We ran HSE06 with spin-orbit coupling on rock-salt PbPo and found that its bandgap calculated using HSE06 with SOC is 0.00 eV and its E_inv (HSE06, negative for inverted bands) is -0.51 eV.